First-principles data

r2SCAN+rVV10 predicts that Rb$_{2}$PdC$_{2}$ (P$\bar{3}$m1) has an E$_{form}$ of -0.02 eV atom⁻¹.